compound; case; functional; remark; result
amorphous InGaZnO4 cooled from the melt at 3 K/ps; "O atom (neighbours Zn at 2.10 Å (which has 4 O), In at 2.15 Å (6 O), In at 2.18 Å (6 O), In at 2.32 Å (6 O); 2.55 Å from the defect) at interstitial H (charge -1; as H on metal; nearest metals Zn at 1.8 Å, In at 2.0 Å, Zn at 2.1 Å, Ga at 3.1 Å and Ga at 3.4 Å)"; r2SCAN ΔSCF; "not checked against measurements; a learned potential made the glass; usually not the lowest form at this charge; includes a lasting rearrangement of the glass; without the cell's charged background, about 0.2 eV higher per unit of positive charge"; O 1s binding energy relative to the average for oxygen in the defect-free film -0.77 eV
amorphous SiO2 with 4.1 OH per nm²; "O atom (in ClHHfO; bonded to H and Hf) of the adsorbed product of the step (O)2HfCl2* + H2O → (O)2HfCl(OH)* + HCl (earlier: HfCl4 binds at O-H and loses Cl as HCl, then the grafted group loses Cl as HCl to another O-H), coverage 0.69 per nm²"; r2SCAN ΔSCF on r2SCAN+rVV10 geometries; "not checked against measurements; one small patch, and a learned potential made the glass; the surface is metastable, as it has a lower form; the product may have lower forms"; "oxygen 1s core-electron binding energy shift (ΔCEBE) from O bonded to 2 H in gaseous H2O -1.98 eV; initial-state O 1s chemical shift referenced to O bonded to 2 H atoms in the free H2O molecule 0.49 eV; final-state contribution to the O 1s core-level shift relative to O bonded to 2 H in gas-phase H2O -2.47 eV"